Calculated properties

AlCl adsorbed on Ru(0001), A = 1.02 nm² by rev-vdW-DF2 (remark: the surface itself rearranges) => work function (12.8 per nm²) 5.32 eV, mean Bader charge per adsorbate (12.8 per nm²) 1.03 e
amorphous SiO₂ surface with an OH density of 4.1 nm⁻², inhibitor layer of butyltrihydroxysilane (bound by Si(nBu)(OH)3 + H* → SiC4H11O2* + H2O), supercell area of 1.45 nm² by HSE06-D3(BJ)//r²SCAN+rVV10 (remark: r2SCAN+rVV10 missed its lab check on layers' densities and losses; one patch of a glass that a learned potential made; the slab has a lower form) => saturation coverage (until sites run out or further molecules gain over 0.5 eV less than the first) 2.8 molecules per nm²
amorphous InGaZnO4 of low density (5.24 g/cm³), Zn atom (bonded to 4 O; 2.35 Å from the defect) at interstitial H (charge +1; as a hydroxyl; nearest metals Zn at 2.4 Å, Zn at 2.4 Å, In at 2.7 Å, In at 2.7 Å and In at 2.7 Å) by r2SCAN (remark: not checked against measurements; a learned potential made the glass; without the cell's charged background, about 0.2 eV higher per unit of positive charge; with the core hole its sign may differ) => initial-state Zn 1s binding-energy shift (relative to its element's mean in the defect-free film) 0.21 eV, initial-state Zn 1s binding-energy shift (relative to the same atom without the defect) 0.36 eV
Si(100)-(2×1):H with one H per dimer atom, reaction Si-H* + RuCpEt(CO)2 → Si-Et* + RuH(C5H5)(CO)2 (RuCpEt(CO)2 = dicarbonyl(cyclopentadienyl)(ethyl)ruthenium), supercell area of 1.18 nm² by r²SCAN+rVV10 (remark: not checked against measurements) => reaction energy (from the separated reactants to the adsorbed products) -1.19 eV, reaction energy (from the separated reactants to the separated products) -0.74 eV, desorption energy of the gaseous product 0.45 eV
freestanding (112)-oriented tetragonal HfO₂ (P42/nmc) thin film with a thickness of 8 cation layers, indexing cell 3.6 Å × 3.6 Å × 5.2 Å, H₂O uptake of 3 per 36 Å² per side by r²SCAN+rVV10 (remark: not checked against measurements; it may have no barrier to the lower form; only metastable) => mean bond length in cation layer 1 (counted from the surface, mean of both faces) 2.075 Å, mean bond length in cation layer 2 (counted from the surface, mean of both faces) 2.123 Å, mean bond length in cation layer 3 (counted from the surface, mean of both faces) 2.133 Å, mean bond length in cation layer 4 (counted from the surface, mean of both faces) 2.121 Å
OH-covered Cu₂O(100) (5.6 bridging OH per nm²), a model for native Cu oxide, reaction O-H* + Ru(PhEt)(Et-chd) → O-Ru(PhEt)(Et-chd·H)* (Ru(PhEt)(Et-chd) = (1-ethyl-1,4-cyclohexadiene)(ethylbenzene)ruthenium), surface cell area 1.43 nm², p = 10 Pa by transition-state theory on rev-vdW-DF2//r²SCAN+rVV10 (remark: this method missed its lab check on sticking probabilities; a lower path may exist; crowded by its periodic images) => Arrhenius activation energy of the reaction from the adsorbed state (250 °C) 1.58 eV, log10 of the rate constant of the reaction from the adsorbed state in s⁻¹ (250 °C) -2.7, log10 of the forward rate per site in s⁻¹, ignoring the reverse reaction (250 °C) -9.5
the reaction CH3CHO* → CH3CO* + H* on Mo(110) by harmonic transition-state theory on r²SCAN+rVV10//rev-vdW-DF2 (remark: the same calculation in rev-vdW-DF2 missed its lab check on barriers) => log10 of the forward rate constant in s⁻¹ (200 °C) 11.0, log10 of the forward rate constant in s⁻¹ (300 °C) 11.4, log10 of the forward rate constant in s⁻¹ (400 °C) 11.7, log10 of the backward rate constant in s⁻¹ (300 °C, per site at unit coverages) 5.0, log10 of the reaction probability per collision from the gas (300 °C) 0.0